Calculated properties

crystal & space group & method & result \\
\hline
In3Al & P4/mmm & r2SCAN & Re εr at 633 nm wavelength -49; imaginary dielectric function ε2(633 nm) 14 \\
trigonal W3V8Ta & P3m1 & r2SCAN & minimum V–V interatomic distance 2.44 Å; distance between the nearest vanadium and tungsten atoms 2.85 Å; distance between the nearest tantalum and vanadium atoms 2.90 Å \\